Calculated properties

[r²SCAN] interstitial O at the Σ11 (113)[1-10] symmetric tilt grain boundary in fluorite CoSi2, 1.07 solute atoms per nm² (remark: not checked against measurements): segregation energy from the same sort of site in bulk CoSi2 (negative if bound) (most stable site) = -1.16 eV
[LDA] wurtzite Al0.75Sc0.25N in which Hf replaces 4.17% of the cations and C replaces 4.17% of the anions, stress-free, one quasi-random Al34Sc12Hf2C2N46 cell (remark: the same calculation in r2SCAN+rVV10 missed its lab check): optical permittivity perpendicular to c = 5.39, optical permittivity along c = 5.81
[r2SCAN-D4//ωB97X-D3(BJ)] gaseous In(hmds), name: (bis(trimethylsilyl)amido)indium (remark: not checked against measurements): vertical ionization energy = 7.79 eV, adiabatic ionization energy = 7.42 eV, vertical electron affinity = 0.26 eV, adiabatic electron affinity = 0.47 eV, anion vertical detachment energy = 0.61 eV
[r2SCAN-D4//PBE0-D3(BJ)] gas-phase reaction [NbBr5]2 → 2 NbBr5 (remark: not checked against measurements): dissociation enthalpy at 298 K = 38.0 kJ/mol
[HSE06] wurtzite-type Zn0.67Mg0.33O containing La at 12.5% of cation sites and charge-balancing cation vacancies at 6.25% of cation sites, stress-free, one quasi-random Zn23Mg16La6O48 cell, single domain (remark: the same calculation in r2SCAN+rVV10 missed its lab check): piezoelectric constant d33 = 12.9 pm/V, piezoelectric constant d31 = -5.7 pm/V, piezoelectric constant d15 = -8.6 pm/V, piezoelectric constant d33,f of a clamped film (along c) = 7.59 pm/V
[r2SCAN on HSE06 geometries] Si, W_Si defect, charge 0, spin 1, about Td symmetry, nucleus: Si with 4 Si at 2.36 Å, 4.53 Å from the atom with the most spin, mean of 12 alike (remark: the isotropic part lacks core polarization): isotropic ²⁹Si hyperfine coupling a = 1.20 MHz, axial ²⁹Si hyperfine coupling b (A∥ = a + 2b) = -0.17 MHz
[r2SCAN + defect scattering theory] NiSi [Pnma, No. 62], v_Si defect (remark: not checked against measurements): residual resistivity in the dilute limit (averaged over directions) = 13.1 μΩ cm per at.%, residual resistivity in the dilute limit (along a) = 11.6 μΩ cm per at.%, residual resistivity in the dilute limit (along b) = 12.9 μΩ cm per at.%, residual resistivity in the dilute limit (along c) = 15.0 μΩ cm per at.%
[HSE06 ΔSCF on r2SCAN+rVV10 geometries] amorphous SiO2 with 4.1 Si-CH3 per nm², C atom (in a molecule with no bond to the surface; bonded to 3 H and C; one of 4 alike) of intact adsorbed Zr(NEtMe)4, coverage 0.69 per nm² (remark: its lab check passed, but had no case like this; one small patch, and a learned potential made the glass): core-level C 1s binding energy (from the vacuum level of the adsorbate-free surface, calibrated to one measured line) = 289.26 eV
[scalar-relativistic r2SCAN] isolated neutral Cu–Nb diatomic system, lowest electronic state found, spin-unrestricted: net number of unpaired spins (2.2 Å apart) = 4
[ωB97X-D3(BJ)] gaseous TiF3(NMe2)⁺, doublet, cation of: (dimethylamido)trifluorotitanium: zero-point energy = 2.391 eV
[PBEsol ΔSCF on r2SCAN+rVV10 geometries] amorphous InGaZnO4 bearing 6.9 OH groups per square nanometer, Si atom (bonded to 2 H and 2 Cl, and to O of the surface) of intact adsorbed SiH2Cl2, coverage 0.86 per nm² (remark: its lab check passed, but had no case like this; one small patch, and a learned potential made the glass; the surface is metastable, as it has a lower form; at best metastable, as a reacted form is lower): core-level Si 2p3/2 binding energy (from the vacuum level of the adsorbate-free surface, calibrated to one measured line) = 106.88 eV
[ωB97M-V with measured sublimation enthalpies and rev-vdW-DF2's formation energy of the solid] reaction Rh(acac)3(g) + AlH3(N(CH3)3)(g) → RhAl(s) + N(CH3)3(g) + 3 CH2CCHCCH(g) + 6 H2O(g), acac: acetylacetonate (remark: this method missed its lab check): reaction enthalpy at 298 K = 7.88 eV
[PBE0-D3(BJ)] gas-phase reaction SiH3(OMe) → SiH2 + MeOH (remark: not checked against measurements): reaction enthalpy at 298 K = 316.4 kJ/mol, reaction entropy at 298 K and 1 bar = 149 J/(mol K)
[r²SCAN] ZrO2 in the polar orthorhombic Pca2_1 structure with Y replacing 6.25% and Si replacing 3.12% of the cations, charge-balanced by vacancies on 1.56% of the O sites, stress-free, one quasi-random Zr29Y2SiO63 cell (remark: not checked against measurements): calculated band gap (counting any defect levels) = 4.13 eV
[ωB97M-V//ωB97X-D3(BJ)] gas-phase dissociation IrMeF3⁺ → IrMeF2⁺ + F (remark: not checked against measurements): dissociation energy at 0 K = 2.95 eV
[HSE06] oxygen vacancy in amorphous indium–gallium oxide (In:Ga atomic ratio 2:1), mean over 4 sites with 1 In + 2 Ga around the O site (remark: a learned potential made the glass; not checked against measurements): lowest single-hop barrier (charge +2, the vacancy moves) = 0.80 eV
[r²SCAN] 4H-SiC [P6_3mc, No. 186], Mg_Si defect, 4H polytype, charge -2, C3v symmetry, local vibrational mode: the 4th highest of 4, mostly of atoms other than the defect's Mg, in a phonon gap: share of the mode's kinetic energy (on a C 2.09 Å from the defect's Mg) = 0.30, share of the mode's kinetic energy (on a C 2.08 Å from the defect's Mg, the highest in share of 3 such) = 0.11, share of the mode's kinetic energy (on a C 2.08 Å from the defect's Mg, the 2nd highest in share of 3 such) = 0.09, share of the mode's kinetic energy (on a C 2.08 Å from the defect's Mg, the 3rd highest in share of 3 such) = 0.09, share of the mode's kinetic energy (on the defect's Mg) = 0.06
[transition-state theory on r2SCAN+rVV10] amorphous hydrogenated silicon nitride (SiN:H) with 20 atomic percent hydrogen (simulation cell Si44N62H26), reaction Si-N + H2S → Si-SH + H-N of one molecule with one Si-N bond, at one 1.77 Å bond picked as typical, with the attacked Si bonded to 1 H and 3 N, and the leaving N to 3 Si at angles of 106° and 126° to the bond (remark: not checked against measurements; the glass is a bond-switching model; other bonds change too; the highest of 2 saddles; rough, as the saddle's unstable mode wasn't resolved; a higher saddle may lie on the way; no tunnelling or back reaction): log10 of the prefactor in s⁻¹ (including the zero-point term, 900 °C) = 13.1
[DD-r2SCAN] beta-Si3N4 [P63/m], interstitial H, net spin 0 μB at charge +1 and 1 μB at charge 0, in a metastable form at charge +1 (remark: one charge is never the lowest (negative U)): mass-weighted displacement ΔQ between the charge states (+1/0) = 1.90 amu^½ Å, largest displacement of an atom between the charge states (+1/0) = 1.18 Å
[HSE06] Pd on Pt's site in free-standing monolayer 1T-PtS2 (remark: a hybrid suits the metal reservoir poorly; a lower bound, as the guest's own compounds aren't counted; not checked against measurements): formation energy when neutral (Pt-rich, with Pd from fcc Pd) = 0.80 eV, formation energy when neutral (S-rich, with Pd from fcc Pd) = -0.64 eV
[RPBE//r2SCAN+rVV10] otherwise bare GaN(11-20), reaction C2H5* + H* → C2H6(g) (recombinative desorption) at two bonded surface atoms (Ga-C2H5 and N-H), 1.14 nm² cell (remark: r2SCAN+rVV10 missed its lab check on barriers): activation barrier = 1.97 eV, reverse barrier (from the adsorbed products) = 1.53 eV
[DD-PBE0] interstitial O in amorphous In-Zn oxide (In:Zn = 5:1), at a site where it rests at charge 0 as a peroxide ion, with O bonded to In at 2.13 Å, In at 2.21 Å, and O bonded to In at 2.14 Å, In at 2.33 Å, In at 2.63 Å, Fermi level at the conduction band minimum, against ½O2 (remark: a learned potential made the glass; not checked against measurements, and a related check on crystals missed; one site in one model): formation energy (charge 0) = 0.93 eV, formation energy (charge -2) = -0.37 eV
[HSE06 on r2SCAN+rVV10 geometries] Dy-doped wurtzite AlN with Dy on 8.33% of cation sites, stress-free, one quasi-random Al44Dy4N48 cell, uniform polarization reversal through the layered hexagonal structure (remark: 4f levels left out): calculated band gap (at the transition state) = 4.02 eV
[DLPNO-CCSD(T)/CBS//B3LYP-D4 plus ωB97M-V/SMD solvation] OH⁻ attack on Ge(SiH3)(OH)2–H (molecular model of SiGe) in water with rupture of the Ge–H bond, 3 further explicit waters, etchant at 1 mol/L, associative path (remark: this method missed its lab check): Gibbs energy of the product complex relative to the separated reactants (25 °C) = -13.4 kJ/mol